DFT results

## gaseous NbO(OH)(OiPr)2⁺, doublet, cation of: hydroxodiisopropoxooxoniobium
ωB97X-D3(BJ) results
minimum Nb–O distance between central atom and ligand: 1.685 Å
maximum Nb–O distance (central atom to ligand): 2.094 Å
smallest oxygen–niobium–oxygen angle: 102 degrees
largest O–Nb–O bond angle: 113 degrees